Computed values

* ordered Hf$_{0.5}$Zr$_{0.5}$O$_{2}$ (space group P-4m2): DFT (PBEsol) ε(0) 55.4; vs experiment: Hf0.5Zr0.5O2 (alloy): static permittivity = 61 (10 nm film, 1 kHz, zero bias, oxygen-deficient (0.1 s ozone dose), mixed orthorhombic/tetragonal, small-signal capacitance)